Calculations on an O atom (bonded to 1 In, 2 Ga and 1 Zn; 3.46 Å from the defect) at interstitial H (charge -1; as H on metal; nearest metals Ga at 1.6 Å, Zn at 1.7 Å, In at 3.3 Å, Ga at 3.4 Å and In at 3.4 Å) in amorphous InGaZnO4 of low density (5.24 g/cm³) with r2SCAN meta-GGA (remark: not checked against measurements; a learned potential made the glass; usually not the lowest form at this charge; without the cell's charged background, about 0.2 eV higher per unit of positive charge; with the core hole its sign may differ) yield an O 1s XPS binding energy shift (initial-state approximation) referenced to the mean of all O sites in the defect-free film of 0.98 eV and a defect-induced initial-state shift in the O 1s binding energy of the same atom of 0.11 eV.